Q: What does HLE17 give for the (110) surface of CsBr<sub>2</sub> (I4/mmm, No. 139) (slab thickness = 13.8 Å)?
A: The electron affinity (EA) is 4.72 eV.

Task: estimate the hybrid DFT (HSE06) result for the (100) surface of Mg<sub>2</sub>Zn<sub>3</sub>S<sub>4</sub>Se (I-4m2, No. 119) (slab thickness = 5.8 Å).
Answer: electron affinity (EA) 3.11 eV